{"formula": "O substituting for N at the Σ7 (21-30) twin boundary in WC-type TaN", "case": "one impurity atom per 0.90 nm²", "xc": "RPBE", "remark": "not checked against measurements", "minimum segregation energy over all sites, relative to a substitutional site in bulk TaN (negative if bound) [eV]": -1.25}